## AgInRuH6 (P312)
r2SCAN meta-GGA results
remark: without LO-TO splitting
highest Γ-point phonon frequency: 1817 cm-1

## BaSn2 (P-3m1)
SevenNet-0 (machine-learned potential) results
remark: without LO-TO splitting
highest Γ-point phonon frequency: 133 cm-1

## LuPt (Cmcm), on the lattice of YPt
SevenNet-l3i5 (machine-learned potential) results
remark: without LO-TO splitting
highest Γ-point phonon frequency: 102 cm-1

## MgHfN2 (P3m1)
DFT (PBEsol) results
remark: without LO-TO splitting
highest Γ-point phonon frequency: 677 cm-1

## YTiS (P4/nmm)
DFT (PBEsol) results
remark: without LO-TO splitting
highest Γ-point phonon frequency: 327 cm-1

## Sn3Se4 (C2/m)
DFT (PBEsol) results
remark: without LO-TO splitting
highest Γ-point phonon frequency: 189 cm-1

## Co3GeAl2 (P4/mmm)
DFT (PBEsol) results
remark: without LO-TO splitting
highest Γ-point phonon frequency: 373 cm-1

## Ta2Co3Cu (R-3m), strained +6.75% in shear between [0001] and [1-100]
HSE12 results
remark: without LO-TO splitting
highest Γ-point phonon frequency: 443 cm-1